Simulation summary

HSE06 predicts that substitutional N on the O site complexed with the H interstitial in cubic yttrium oxide (Ia-3, #206) (charge -1, spin 1/2, about C1 symmetry, nucleus: O with 4 Y at 2.22 to 2.29 Å, 2.25 Å from the atom with the most spin) (remark: this charge is never the stable one) has a p-orbital spin population in the atom's PAW sphere of 0.012 electrons.

RPBE//rev-vdW-DF2 predicts that the elementary step Si3H8(ads) → SiH3SiH2SiH2(ads) + H(ads) on CH2CHCH2-precovered (2.9 nm⁻²) δ-Ni2Si(100) with Ni termination, indexed in the b < a < c setting (slab area 1.05 × 10⁻¹⁴ cm² per cell) (remark: the layer rearranges into a higher form than its reference, and a lower one may exist; an adsorbate has partly split; it may split as it lands) has an Ea from the adsorbed reactant of 0.37 eV.

r2SCAN with half a core hole predicts that the mean spectrum of 8 random O atoms in amorphous mixed oxide of indium, gallium and zinc in the atomic proportions 1:4:1 (undefected host, quenched structure no. 3, broadening width 1 eV, energies corrected to reproduce the experimental peak in ZnO) (remark: such values missed their lab check; a learned potential made the glass) has an oxygen K-edge XAS onset (0.25 Mb cross-section threshold) of 532.31 eV, an E_centroid (O K-edge XAS, 528–548 eV) of 539.19 eV, a 1st peak energy in O K-XANES (of 2 peaks) of 535.9 eV and an O K-edge NEXAFS peak energy (2nd peak out of 2) of 538.8 eV.

r2SCAN+rVV10//rev-vdW-DF2 gives the elementary step *CH2CO → *CH2C + *O on the Ni/Si-terminated (010) facet of NiSi in the cell setting with b < a < c (remark: not checked against measurements) a surface reaction energy ΔE, each adsorbate in its own cell of -0.87 eV.

optB86b-vdW predicts that a bilayer of HfSSe (S-Hf-Se from the bottom) on SnS2 in AbC BcA stacking (sites lettered from the bottom, anions in capitals, strained to a common lattice) (remark: not checked against measurements) has an out-of-plane potential difference (top minus bottom, in vacuum) of 74.0 mV, a rigid-layer shear mode frequency of 12.9 cm^-1 and a LB mode frequency (rigid-layer approximation) of 30.6 cm^-1.

PBEsol on HSE06 geometries predicts that substitutional Ag on the Al site in wurtzite aluminum nitride (charge 0, spin 1, about C1 symmetry, nucleus: Ag with 4 N at 2.12 to 2.17 Å, part of the defect, 2.17 Å from the atom with the most spin) has a net spin within the atom's Voronoi cell of 0.468 electrons.

LAK on r2SCAN geometries gives an O atom (bonded to 2 In, 1 Ga and 1 Zn; 3.94 Å from the defect) at an O vacancy holding one H (charge -1; as H on metal; the missing O was bonded to 2 In, 1 Ga and 1 Zn; nearest metals Ga at 1.9 Å, Zn at 2.1 Å, In at 2.2 Å, In at 2.4 Å and In at 3.6 Å) in amorphous In-Ga-Zn oxide (In:Ga:Zn = 3:2:1) (remark: such values missed their lab check; a learned potential made the glass; it may ionize in a larger cell; metals trap two of the electrons, and in HSE06 such forms are almost never as stable as charge +1) a ¹⁷O NMR quadrupolar coupling parameter C_Q of -4.16 MHz.

ωB97X-D3(BJ) gives the gas-phase abstraction Al(CH3CH(CH3)O)(CH3)2 + O → Al(CH3CH(CH3)O)(CH2)(CH3) + OH an entropy change of the reaction at 298 K and 1 bar of 19.5 J/(mol K) and a zero-point energy correction to the reaction enthalpy of -11.0 kJ/mol.

HSE06 on r2SCAN geometries gives a Ga atom (bonded to 5 O; to 4 O without the defect; 2.43 Å from the defect) at interstitial H (charge +1; as a hydroxyl; nearest metals Ga at 2.4 Å, In at 2.6 Å, Zn at 2.9 Å, In at 3.1 Å and In at 3.2 Å) in amorphous In-Ga-Zn oxide (In:Ga:Zn = 5:1:6) (remark: such values missed their lab check; a learned potential made the glass) a ⁷¹Ga C_Q of -20.9 MHz.

r2SCAN+rVV10 gives wurtzite ZnS with Cd on 8.33% of the cation sites (stress-free, one quasi-random Zn44Cd4S48 cell, uniform polarization reversal through the layered hexagonal structure) an average displacement of the anions with respect to the cations of 1.576 Å and an effective anion charge averaged over the switching path of -1.98 e.

r²SCAN gives a Ga atom (with a share of the trapped electrons; neighbours O at 1.84, 1.94 and 1.95 Å; nearest metal Ga at 2.56 Å; 1.67 Å from the defect) at an O vacancy (charge 0; the missing O was bonded to 2 In and 2 Ga; nearest metals Ga at 1.5 Å, Ga at 1.7 Å, In at 2.5 Å, In at 2.7 Å and In at 3.6 Å) in a-InGaO (In:Ga = 3:1) (remark: a learned potential made the glass) a gain ΔNs in sphere-integrated s-state occupation, referenced to the same atom in the defect-free system of 0.10.

r2SCAN-D4/SMD//B3LYP-D4 gives the aqueous cleavage of the Si-O bond of Si(OH)3-OH by OH⁻ (no further explicit waters, etchant at 1 mol/L, associative path) (remark: this method missed its lab check; with so few waters the barrier may be far off) a largest free energy barrier at 25 °C measured from the reactants or any preceding minimum of 57.7 kJ/mol and a common logarithm of the transition-state theory (TST) rate per bond per second in 1 molar etchant at 25 °C of 2.7.